Computed values

Within r2SCAN with spin–orbit coupling, La3MnAl3Sn2 [P-62m] is found to have a La orbital moment for magnetization along the c axis of -0.005 Bohr magnetons, a Mn orbital moment for magnetization along the c axis of -0.012 Bohr magnetons and a manganese orbital moment m_orb for S ∥ a of 0.004 Bohr magnetons.
Within DFT-r2SCAN, La2PtZn4Ga3 [P-4m2] is found to have a Pt-site V_zz of 10.5 ×10²¹ V/m² and an EFG asymmetry (Pt) of 0.00.
K3Li2AlF9 [P-3m1] was studied in DFT-HSE06, where its magnitude of the largest F magnetic moment within atomic spheres equals 0.34 Bohr magnetons.
CaMg2Pt2 [P4/mbm] was studied in DFT-r2SCAN, where its Pt-site V_zz equals -30.7 ×10²¹ V/m² and its EFG asymmetry (Pt) equals 0.25.
Within DFT-HSE06, substitutional Hf on the Al site neighboring a vacant O site in theta-Al2O3 [C2/m] is found to have a pair binding energy (positive means attraction) for Hf(Al)^+ + Va(O)^0 ⇌ (Hf(Al)–Va(O))^+ of 0.00 eV, a pair binding energy (positive means attraction) for Hf(Al)^0 + Va(O)^0 ⇌ (Hf(Al)–Va(O))^0 of 1.15 eV and a pair binding energy (positive means attraction) for Hf(Al)^- + Va(O)^0 ⇌ (Hf(Al)–Va(O))^- of 1.32 eV.
Within HSE06 with spin–orbit coupling, Ba3CaGe2 [Ibam] is found to have a thermopower S (undoped, b direction, 300 K) of -28 μV K⁻¹ and a thermopower S (undoped, b direction, 900 K) of 20 μV K⁻¹.
α-MoB(001) on a hexagonal Pd2Ge(10-10) substrate was studied in r2SCAN+rVV10, where its work of interfacial separation equals 3.16 J/m2, its shortest interatomic distance across the interface equals 2.07 Å and its ΔΦ (film relative to the substrate) equals -0.06 eV.
the eulytite-type Bi4Ge3O12(100)/tetragonal Cu2WS4(001) heterojunction was studied in r2SCAN+rVV10 with HSE06 band edges (remark: this method missed its lab check), where its conduction band offset (film relative to the substrate) equals 0.42 eV.
Within DFT-r2SCAN, Ti2OsPdSb2 [I-42d] is found to have a size of the Os NMR quadrupolar coupling C_Q of 27.7 MHz and a maximum osmium nuclear quadrupole resonance (NQR) frequency of 13.8 MHz.
Within DFT-r2SCAN, Li4AlOsO6 [C2] is found to have an Al-site V_zz of 0.106 ×10²¹ V/m², an EFG asymmetry (Al) of 0.80, a maximum aluminum nuclear quadrupole resonance (NQR) frequency of 0.102 MHz, an Os-site V_zz of 6.08 ×10²¹ V/m² and an EFG asymmetry (Os) of 0.30.
Within r2SCAN+U shifted to the HSE06 gap, K2NiRh2O6 [C2/m] is found to have an α_dir(589 nm) of 10 per μm.
Within DFT-HSE06, a random alloy of Sn0.938Rh0.062S [Pnma] (remark: The cell didn't keep the structure that is given, since its layers have bonded to each other (one Rh-S contact between them has closed from 3.23 to 2.38 Å), so its values are those of a distorted form) is found to have a computed band gap E_g of 0.73 eV.
Within r2SCAN with HSE06 band edges, substitutional O on the N site in InAlN2 [Pna2_1] (Wyckoff 4a, (x, y, z) = (0.06, 0.6, 0.35), μ_i fixed by the compound's decomposition products) is found to have a formation energy with the Fermi level at midgap of -0.25 eV.
P42/mmc PtS(101) on P41212 SiO2(001) was studied in r2SCAN+rVV10, where its work of interfacial separation equals 0.65 J/m2 and its dipole potential step across the interface equals 0.14 eV.
Within DFT-r2SCAN, ZrFeZn4 [F-43m] is found to have a Curie–Weiss temperature of -468 K.
Substitutional N on the O site in NaCl-type SrO (at the chemical potential limit most favorable to the defect) was studied in r2SCAN with HSE06 band edges, where its formation energy E_f of the defect with charge +1 for a Fermi level at the top of the valence band equals -0.04 eV and its formation energy E_f of the defect with charge 0 for a Fermi level at the top of the valence band equals 1.16 eV.
Sr2MnPt3Sn4 [P-4m2] was studied in r2SCAN with spin–orbit coupling, where its Mn orbital moment for magnetization along the c axis equals 0.009 Bohr magnetons and its manganese orbital moment m_orb for S ∥ a equals 0.007 Bohr magnetons.
Within DFT-r2SCAN, a LuB2 contact to β-Ga2O3(001) is found to have an interface energy of -2.57 J/m2.
W on Sb's site in BaSb2O6 [P-31m] (in the growth that favours it most) was studied in r2SCAN with HSE06 band edges, where its formation energy E_f of the defect with charge +1 for a Fermi level at the top of the valence band equals -2.46 eV, its formation energy E_f of the defect with charge 0 for a Fermi level at the top of the valence band equals 1.30 eV and its formation energy E_f of the defect with charge -1 for a Fermi level at the top of the valence band equals 6.15 eV.
Within DFT-r2SCAN, V2NiPt8 [Immm] is found to have a Curie–Weiss temperature of 89 K.
Co3Al4 [R-3m] was studied in DFT-r2SCAN, where its spin wave stiffness D equals 520 meV Å² and its exchange stiffness constant equals 7.3 pJ/m.
Within DFT-r2SCAN, Mg6Ni5Rh [Cmmm] is found to have a universal anisotropy index A^U of 1.4.
The 193Ir Mössbauer spectrum of Ca2IrAuN [P4/mmm] was studied in DFT-r2SCAN, where its iridium quadrupole splitting Δ equals -8.56 mm/s, its Ir-site V_zz equals -55.5 ×10²¹ V/m² and its EFG asymmetry (Ir) equals 0.00.
The O self-interstitial in α-Mg2V2O7 [P2_1/c] (at the chemical potential limit most favorable to the defect) was studied in r2SCAN with HSE06 band edges, where its formation energy E_f of the defect with charge +2 for a Fermi level at the top of the valence band equals -0.96 eV.